{"formula": "amorphous InGaZnO4 with 6.9 OH groups/nm²", "case": "surface O atom (bonded to 2 Ga and In, and to In of the adsorbate; 2.7 Å below the adsorbate-free surface's top heavy atom) beside the adsorbed product of the step O-InCl2* + H2O → O-InCl(OH)* + HCl (earlier: InCl3 monomer binds at O-H and loses Cl as HCl), coverage 0.86 per nm²", "xc": "r2SCAN on r2SCAN+rVV10 geometries", "remark": "one small patch, and a learned potential made the glass; the surface is metastable, as it has a lower form; the product may have lower forms", "Bader charge of O (ground state) [e]": -1.29, "Bader charge of O (with the core hole, counting its charge) [e]": -0.81}